Computed values

| crystal | functional | result |
|---|---|---|
| ZnSe/Zn0.875Mg0.125S0.25Se0.75 on GaAs(001) | HSE06 with spin–orbit coupling | CBM of Zn$_{0.875}$Mg$_{0.125}$S$_{0.25}$Se$_{0.75}$ relative to ZnSe 0.0353 eV; VBM of ZnSe relative to Zn$_{0.875}$Mg$_{0.125}$S$_{0.25}$Se$_{0.75}$ 0.205 eV; calculated band gap E$_g$ of ZnSe 2.32 eV; calculated band gap E$_g$ of Zn$_{0.875}$Mg$_{0.125}$S$_{0.25}$Se$_{0.75}$ 2.56 eV |
| InAs/In$_{0.1875}$Al$_{0.8125}$As$_{0.6875}$Sb$_{0.3125}$ interface, pseudomorphic on InP(110) | HSE06 with spin–orbit coupling | CBM of In$_{0.1875}$Al$_{0.8125}$As$_{0.6875}$Sb$_{0.3125}$ relative to InAs 1.02 eV; VBM of InAs relative to In$_{0.1875}$Al$_{0.8125}$As$_{0.6875}$Sb$_{0.3125}$ 0.219 eV; calculated band gap E$_g$ of InAs 0.375 eV; calculated band gap E$_g$ of In$_{0.1875}$Al$_{0.8125}$As$_{0.6875}$Sb$_{0.3125}$ 1.61 eV |
| GaPSb (Sb content 62.5%)/InGaAs (In content 18.75%) interface, pseudomorphic on GaAs$_{0.75}$Sb$_{0.25}$(001) | HSE06 with spin–orbit coupling | CBM of In$_{0.1875}$Ga$_{0.8125}$As relative to GaP$_{0.375}$Sb$_{0.625}$ -0.640 eV; VBM of GaP$_{0.375}$Sb$_{0.625}$ relative to In$_{0.1875}$Ga$_{0.8125}$As 0.473 eV; calculated band gap E$_g$ of GaP$_{0.375}$Sb$_{0.625}$ 1.08 eV; calculated band gap E$_g$ of In$_{0.1875}$Ga$_{0.8125}$As 0.911 eV |
| In0.5Ga0.5As/In0.25Ga0.75As0.75Sb0.25 on InP(001) | HSE06 with spin–orbit coupling | CBM of In$_{0.25}$Ga$_{0.75}$As$_{0.75}$Sb$_{0.25}$ relative to In$_{0.5}$Ga$_{0.5}$As 0.145 eV; VBM of In$_{0.5}$Ga$_{0.5}$As relative to In$_{0.25}$Ga$_{0.75}$As$_{0.75}$Sb$_{0.25}$ -0.263 eV; calculated band gap E$_g$ of In$_{0.5}$Ga$_{0.5}$As 0.652 eV; calculated band gap E$_g$ of In$_{0.25}$Ga$_{0.75}$As$_{0.75}$Sb$_{0.25}$ 0.534 eV |
| GaAsSb (Sb content 68.75%)/In$_{0.3125}$Al$_{0.5625}$Ga$_{0.125}$As$_{0.4375}$Sb$_{0.5625}$ interface, pseudomorphic on InP(001) | HSE06 with spin–orbit coupling | CBM of In$_{0.3125}$Al$_{0.5625}$Ga$_{0.125}$As$_{0.4375}$Sb$_{0.5625}$ relative to GaAs$_{0.3125}$Sb$_{0.6875}$ 0.312 eV; VBM of GaAs$_{0.3125}$Sb$_{0.6875}$ relative to In$_{0.3125}$Al$_{0.5625}$Ga$_{0.125}$As$_{0.4375}$Sb$_{0.5625}$ 0.273 eV; calculated band gap E$_g$ of GaAs$_{0.3125}$Sb$_{0.6875}$ 0.652 eV; calculated band gap E$_g$ of In$_{0.3125}$Al$_{0.5625}$Ga$_{0.125}$As$_{0.4375}$Sb$_{0.5625}$ 1.24 eV |
| CdS$_{0.375}$Se$_{0.5625}$Te$_{0.0625}$/ZnTe interface, pseudomorphic on ZnTe(001) | HSE06 with spin–orbit coupling | CBM of ZnTe relative to CdS$_{0.375}$Se$_{0.5625}$Te$_{0.0625}$ 1.34 eV; VBM of CdS$_{0.375}$Se$_{0.5625}$Te$_{0.0625}$ relative to ZnTe -0.777 eV; calculated band gap E$_g$ of CdS$_{0.375}$Se$_{0.5625}$Te$_{0.0625}$ 1.43 eV; calculated band gap E$_g$ of ZnTe 1.99 eV |
| Al$_{0.125}$Ga$_{0.875}$As$_{0.625}$Sb$_{0.375}$/InGaAs (In content 56.25%) interface, pseudomorphic on InP(001) | HSE06 with spin–orbit coupling | CBM of In$_{0.5625}$Ga$_{0.4375}$As relative to Al$_{0.125}$Ga$_{0.875}$As$_{0.625}$Sb$_{0.375}$ -0.490 eV; VBM of Al$_{0.125}$Ga$_{0.875}$As$_{0.625}$Sb$_{0.375}$ relative to In$_{0.5625}$Ga$_{0.4375}$As 0.282 eV; calculated band gap E$_g$ of Al$_{0.125}$Ga$_{0.875}$As$_{0.625}$Sb$_{0.375}$ 0.809 eV; calculated band gap E$_g$ of In$_{0.5625}$Ga$_{0.4375}$As 0.601 eV |
| AlGaAs (Al content 6.25%)/In$_{0.5625}$Ga$_{0.4375}$As$_{0.3125}$P$_{0.6875}$ interface, pseudomorphic on GaAs(001) | HSE06 with spin–orbit coupling | CBM of In$_{0.5625}$Ga$_{0.4375}$As$_{0.3125}$P$_{0.6875}$ relative to Al$_{0.0625}$Ga$_{0.9375}$As -0.103 eV; VBM of Al$_{0.0625}$Ga$_{0.9375}$As relative to In$_{0.5625}$Ga$_{0.4375}$As$_{0.3125}$P$_{0.6875}$ 0.168 eV; calculated band gap E$_g$ of Al$_{0.0625}$Ga$_{0.9375}$As 1.37 eV; calculated band gap E$_g$ of In$_{0.5625}$Ga$_{0.4375}$As$_{0.3125}$P$_{0.6875}$ 1.44 eV |
| ZnCdSe (Zn content 43.75%)/HgZnSe (Hg content 56.25%) interface, pseudomorphic on InP(001) | HSE06 with spin–orbit coupling | CBM of Hg$_{0.5625}$Zn$_{0.4375}$Se relative to Zn$_{0.4375}$Cd$_{0.5625}$Se -0.670 eV; VBM of Zn$_{0.4375}$Cd$_{0.5625}$Se relative to Hg$_{0.5625}$Zn$_{0.4375}$Se -0.324 eV; calculated band gap E$_g$ of Zn$_{0.4375}$Cd$_{0.5625}$Se 1.68 eV; calculated band gap E$_g$ of Hg$_{0.5625}$Zn$_{0.4375}$Se 0.690 eV |
| InAsSb (Sb content 6.25%)/In$_{0.0625}$Al$_{0.9375}$As$_{0.5625}$Sb$_{0.4375}$ interface, pseudomorphic on GaSb(001) | HSE06 with spin–orbit coupling | CBM of In$_{0.0625}$Al$_{0.9375}$As$_{0.5625}$Sb$_{0.4375}$ relative to InAs$_{0.9375}$Sb$_{0.0625}$ 1.07 eV; VBM of InAs$_{0.9375}$Sb$_{0.0625}$ relative to In$_{0.0625}$Al$_{0.9375}$As$_{0.5625}$Sb$_{0.4375}$ 0.00673 eV; calculated band gap E$_g$ of InAs$_{0.9375}$Sb$_{0.0625}$ 0.208 eV; calculated band gap E$_g$ of In$_{0.0625}$Al$_{0.9375}$As$_{0.5625}$Sb$_{0.4375}$ 1.28 eV |
| InAs/Al$_{0.5625}$Ga$_{0.4375}$As$_{0.125}$Sb$_{0.875}$ interface, pseudomorphic on InAs(001) | HSE06 with spin–orbit coupling | CBM of Al$_{0.5625}$Ga$_{0.4375}$As$_{0.125}$Sb$_{0.875}$ relative to InAs 1.32 eV; VBM of InAs relative to Al$_{0.5625}$Ga$_{0.4375}$As$_{0.125}$Sb$_{0.875}$ -0.328 eV; calculated band gap E$_g$ of InAs 0.300 eV; calculated band gap E$_g$ of Al$_{0.5625}$Ga$_{0.4375}$As$_{0.125}$Sb$_{0.875}$ 1.29 eV |
| ZnTe/ZnS0.25Te0.75 on ZnS0.25Te0.75(001) | HSE06 with spin–orbit coupling | CBM of ZnS$_{0.25}$Te$_{0.75}$ relative to ZnTe -0.476 eV; VBM of ZnTe relative to ZnS$_{0.25}$Te$_{0.75}$ 0.274 eV; calculated band gap E$_g$ of ZnTe 2.02 eV; calculated band gap E$_g$ of ZnS$_{0.25}$Te$_{0.75}$ 1.82 eV |